HfO2 in Pca21, N on O's site next to interstitial H, charge +1, spin 1/2, on the O site with 3 Hf at a mean 2.10 Å, about C1 symmetry, nucleus: Hf with 6 O at 2.05 to 2.20 Å, 1 N at 2.13 Å and 1 H at 2.56 Å, 2.13 Å from the atom with the most spin by r2SCAN on HSE06 geometries (remark: this charge is never the stable one; the electron may be partly the host's own; the isotropic part lacks core polarization) -> isotropic ¹⁷⁷Hf hyperfine coupling a -17.6 MHz, axial ¹⁷⁷Hf hyperfine coupling b (A∥ = a + 2b) 1.48 MHz